First-principles data

BPSG oxide with atomic ratios B/Si = 3/14 and P/Si = 2/14 (simulation cell Si28B6P4O75), reaction P-O + HCl → P-Cl + H-O of one molecule with one P-O bond, at one 1.57 Å bond picked for a low transition state, with the attacked P bonded to 4 O, and the leaving O to 1 P and 1 Si at an angle of 151° to the bond, before the molecule comes by r2SCAN+rVV10 (remark: the glass is a bond-switching model) -> q_Bader(attacked P) 3.77 e, net Bader charge on the departing O -1.60 e
PSG with a 1:8 P:Si atomic ratio (modeled as Si32P4O74), reaction P=O + H2 → P(H)-OH of one molecule with one P=O bond, at one 1.45 Å bond picked for a low product, with the attacked P bonded to 4 O, and the double bond's O to 1 P, with the molecule beside it, before it reacts by r2SCAN+rVV10 (remark: the glass is a bond-switching model) -> q_Bader(attacked P) 3.77 e, Bader charge of the double-bond O -1.46 e, Bader charge on the attacking H atom of the molecule -0.03 e, q_Bader(transferred H) 0.03 e